Computed values

- Zr$_2$Hf$_2$N$_3$ [R3m]: DFT (PBEsol) density of states within about 0.2 eV of the Fermi level 0.639 states/eV per atom
- GeSi3C4 [Pmm2], -1% biaxial strain in the (001) plane: rev-vdW-DF2 density of states within about 0.2 eV of the Fermi level 0.188 states/eV per atom, energy relative to the unstrained cell 2.745 meV/atom, mean in-plane stress, positive in tension -3.849 GPa
- MoP$_2$ [C2/m]: PW91 density of states within about 0.2 eV of the Fermi level 0.245 states/eV per atom
- MoNbS$_3$Se [P3m1], +1% strain along [1$\bar{1}$00], no Poisson relaxation: PBE+D3(BJ) density of states within about 0.2 eV of the Fermi level 0.457 states/eV per atom, energy relative to the unstrained cell 0.917 meV/atom, uniaxial stress, positive in tension 1.893 GPa
- InPdLu [P$\bar{6}$2m]: DFT (PBEsol) density of states within about 0.2 eV of the Fermi level 0.625 states/eV per atom
- Ti3Nb2N5 [R-3m], -1.6% biaxial strain in the (10-10) plane: DFT (PBEsol) density of states within about 0.2 eV of the Fermi level 0.410 states/eV per atom, energy relative to the unstrained cell 9.008 meV/atom, mean in-plane stress, positive in tension -9.053 GPa
- InS [P6$_3$mc]: r2SCAN meta-GGA (remark: doubtful) density of states within about 0.2 eV of the Fermi level 0.487 states/eV per atom, mean Fermi velocity 5.400 10⁵ m/s
- ordered Sn$_{0.625}$Ge$_{0.375}$ [Cm]: DFT (PBEsol) density of states within about 0.2 eV of the Fermi level 0.085 states/eV per atom
- Ag2CuIn [P3m1]: RPBE density of states within about 0.2 eV of the Fermi level 0.269 states/eV per atom, mean Fermi velocity 10.69 10⁵ m/s
- AlGaB$_2$N$_4$ [P3m1], at p = 4 GPa: revPBE+D3(BJ) density of states within about 0.2 eV of the Fermi level 0.362 states/eV per atom
- AgHf$_2$ [I4/mmm], at p = 1.5 GPa: SCAN density of states within about 0.2 eV of the Fermi level 0.365 states/eV per atom, mean Fermi velocity 5.077 10⁵ m/s
- AlCrTi$_4$N$_2$ [P$\bar{6}$m2]: DFT (PBEsol) density of states within about 0.2 eV of the Fermi level 0.694 states/eV per atom, spin polarisation near the Fermi level -5.66 %, largest spin moment on one atom 2.121 μB
- AgCsF$_3$ [I4/mcm], +1.6% (001) biaxial strain: r2SCAN meta-GGA density of states within about 0.2 eV of the Fermi level 0.221 states/eV per atom, energy relative to the unstrained cell 0.774 meV/atom, mean in-plane stress, positive in tension 0.786 GPa
- Rh$_3$Li [Imm2], +1.6% biaxial strain in (100), no Poisson relaxation: DFT (PBE) density of states within about 0.2 eV of the Fermi level 0.942 states/eV per atom, mean Fermi velocity 3.882 10⁵ m/s, mean in-plane stress, positive in tension 6.097 GPa
- NbVO$_4$ [Cmmm]: MS2 density of states within about 0.2 eV of the Fermi level 0.304 states/eV per atom, spin polarisation near the Fermi level 72.26 %, largest spin moment on one atom 1.653 μB
- V$_4$MoC$_5$ [R$\bar{3}$m], at p = 8 GPa: r2SCAN meta-GGA density of states within about 0.2 eV of the Fermi level 0.565 states/eV per atom
- cubic perovskite TiCdO$_3$: LDA (VWN) (remark: doubtful) density of states within about 0.2 eV of the Fermi level 0.030 states/eV per atom
- SMoO6 [P4/mmm]: DFT (PBE) (remark: doubtful) density of states within about 0.2 eV of the Fermi level 0.185 states/eV per atom
- GeTaCSn [Pmm2]: AM05 density of states within about 0.2 eV of the Fermi level 0.499 states/eV per atom, mean Fermi velocity 4.774 10⁵ m/s
- ordered Ir$_2$Ge$_{0.5}$Si$_{0.5}$ [P$\bar{6}$m2], at p = 6 GPa: r2SCAN meta-GGA density of states within about 0.2 eV of the Fermi level 0.446 states/eV per atom
- InBNSb [R3m], uniaxially strained by -1.5% along [11$\bar{2}$0]: DFT (PBEsol) density of states within about 0.2 eV of the Fermi level 0.124 states/eV per atom, energy relative to the unstrained cell 1.787 meV/atom, uniaxial stress, positive in tension -2.304 GPa
- GaBAs$_2$ [P3m1]: LDA+SOC density of states within about 0.2 eV of the Fermi level 0.055 states/eV per atom
- Al$_3$Co$_3$WTi [R$\bar{3}$m]: r2SCAN meta-GGA density of states within about 0.2 eV of the Fermi level 0.658 states/eV per atom, spin polarisation near the Fermi level -31.99 %, largest spin moment on one atom 1.624 μB
- bcc Bi: DFT-LDA density of states within about 0.2 eV of the Fermi level 0.635 states/eV per atom, mean Fermi velocity 13.96 10⁵ m/s
- Mo$_3$NbN$_4$ [P2/m]: r2SCAN meta-GGA density of states within about 0.2 eV of the Fermi level 0.469 states/eV per atom
- AlTiN$_2$ [P4/mmm]: DFT (PBEsol) density of states within about 0.2 eV of the Fermi level 0.246 states/eV per atom, mean Fermi velocity 6.756 10⁵ m/s, shear modulus (Hill average) 197.1 GPa, Young's modulus (Hill average) 477.0 GPa, elastic constant C11 579.2 GPa, elastic constant C12 113.2 GPa [lab value: Ti0.5Al0.5N (alloy): Young's modulus = 450 GPa (film, sputtered coating, approximate value, residual stress -1.5 GPa)]
- ordered Zr$_{0.2}$Ti$_{0.8}$N [R$\bar{3}$m], +1.6% biaxial strain in (10$\bar{1}$0), no Poisson relaxation: DFT (PBE) density of states within about 0.2 eV of the Fermi level 0.446 states/eV per atom, energy relative to the unstrained cell 9.754 meV/atom, mean in-plane stress, positive in tension 9.550 GPa
- AlMo$_6$Si [Pm$\bar{3}$]: SCAN density of states within about 0.2 eV of the Fermi level 0.492 states/eV per atom
- B2 RuZr, at p = 12 GPa: DFT (PBEsol) density of states within about 0.2 eV of the Fermi level 0.293 states/eV per atom, mean Fermi velocity 6.906 10⁵ m/s, Drude plasma energy (mean over directions) 5.378 eV, resistivity times mean free path, ρλ (mean over directions) 14.01 10⁻¹⁶ Ω m²
- VBaS$_3$ [P6$_3$/mmc]: DFT-LDA density of states within about 0.2 eV of the Fermi level 0.735 states/eV per atom, spin polarisation near the Fermi level 74.57 %, largest spin moment on one atom 0.413 μB
- VNb$_2$N$_3$ [P$\bar{3}$m1]: DFT (PBEsol) density of states within about 0.2 eV of the Fermi level 0.601 states/eV per atom
- PtSi [P2$_1$3], keeping the CoSi lattice: DFT (PBEsol) density of states within about 0.2 eV of the Fermi level 0.242 states/eV per atom